Calculated properties

crystal & symmetry & system & functional & result \\
\hline
TaNb$_{2}$VN$_{4}$ & P3m1, No. 156 & point defect Va$_{Nb}$[0] (site 2 of 2), supercell of 32 atoms & HSE06 & electronic density of states near the Fermi level (within about 0.4 eV) 0.160 states/eV per atom \\
InAlO$_{3}$ & - & (100)-cut slab, thickness t ≈ 10 Å (ordered-cell indices), Se substitution at the outermost O sites & r2SCAN & electron affinity 4.54 eV \\
hexagonal-diamond germanium & - & point defect Br$_{Ge}$, sublattice concentration 1/48 & r2SCAN & substitution energy E$_{sub}$ 2.53 eV \\
(110) Pd$_{4}$Cu$_{5}$ surface & I4/mmm, No. 139 & 11.3 Å thick & PBEsol & electronic density of states near the Fermi level (within about 0.2 eV) 0.653 states/eV per atom \\